Computed values

Within r²SCAN, a free-standing 2.96 nm thick (111) film of Ta (space group Im-3m, No. 229) (31 atomic layers) (remark: magnetic here, unlike the bulk, perhaps spuriously) is found to have a relaxed interlayer spacing (layers 1 and 2 from the top) of 0.744 Å, a relaxed interlayer spacing (layers 2 and 3 from the top) of 0.783 Å and a relaxed interlayer spacing (layers 3 and 4 from the top) of 1.098 Å.